{"compound": "tetragonal Cd12Ge17B8O58", "space_group": "P-4, no. 81", "method": "r²SCAN+rVV10", "ΔE_f [eV atom⁻¹]": -1.94}